## trigonal ordered Hf1.5Zr0.5CSe (P3m1, no. 156)
r2SCAN results
unscreened Drude plasma energy: 3.13 eV
lowest principal unscreened plasma frequency: 2.41 eV
ħω of the lowest plasmon: 21.04 eV
localised surface plasmon Q factor (−ε_1/ε_2) for 633 nm light: 0.19
solar-weighted absorptance of an optically thick sample: 49 %
visible transmittance T_vis at a film thickness of 10 nm: 41 %

## trigonal Y2H2S (P-3m1, no. 164)
r2SCAN results
real relative permittivity (n² − k²) at 633 nm: 0.77
ε″(633 nm): 8.6

## orthorhombic LaAg2Zn3 (Cmcm, no. 63)
r2SCAN results
calculated band gap: 0.0 eV

## Sc2Ni2Zn3 (C2/m)
r2SCAN results
real relative permittivity (n² − k²) at 633 nm: -3.2
ε″(633 nm): 16